PbCdCl$_4$ (C2/m, no. 12)
functional: DFT (r2SCAN)
r2SCAN gap without SOC: 3.89 eV

Li$_4$PoO$_4$ (Cmcm, no. 63)
functional: DFT (r2SCAN)
r2SCAN gap without SOC: 2.44 eV

ScAlCl$_6$ (C2, no. 5)
functional: DFT (r2SCAN)
r2SCAN gap without SOC: 4.14 eV

BaZn2P2 (Pnma)
functional: DFT (r2SCAN)
r2SCAN gap without SOC: 0.62 eV

RbSc(SeO$_3$)(SeO$_4$) (R$\bar{3}$m, no. 166)
functional: DFT (r2SCAN)
r2SCAN gap without SOC: 4.44 eV

SrAl$_2$Br$_8$ (P2/c, no. 13)
functional: DFT (r2SCAN)
r2SCAN gap without SOC: 4.70 eV

C$_{14}$H$_{13}$AgF$_6$N$_5$P (P$\bar{1}$, no. 2)
functional: DFT (r2SCAN)
r2SCAN gap without SOC: 2.09 eV

Cd$_3$Ga$_2$Te$_6$ (C2, no. 5)
functional: DFT (r2SCAN)
r2SCAN gap without SOC: 1.17 eV

(BBrCl$_2$)(BCl$_3$) (Pm, no. 6)
functional: DFT (r2SCAN)
r2SCAN gap without SOC: 4.52 eV

C$_{12}$H$_{16}$Br$_2$O$_2$ (P$\bar{1}$, no. 2)
functional: DFT (r2SCAN)
r2SCAN gap without SOC: 3.55 eV

MgIn$_2$O$_4$ (Cm, no. 8)
functional: DFT (r2SCAN)
r2SCAN gap without SOC: 1.96 eV

C$_8$H$_{16}$N$_2$O$_2$S$_2$ (P2$_1$/c, no. 14)
functional: DFT (r2SCAN)
r2SCAN gap without SOC: 2.08 eV

K$_2$Cr$_3$O$_{10}$ (P2$_1$/c, no. 14)
functional: DFT (r2SCAN)
r2SCAN gap without SOC: 2.27 eV

CsRbHgBr4 (P21/m)
functional: DFT (r2SCAN)
r2SCAN gap without SOC: 2.70 eV

CdB$_{12}$H$_{12}$ (Cc, no. 9)
functional: DFT (r2SCAN)
r2SCAN gap without SOC: 3.80 eV

C$_7$H$_{14}$O$_2$Cl$_2$ (P1, no. 1)
functional: DFT (r2SCAN)
r2SCAN gap without SOC: 5.36 eV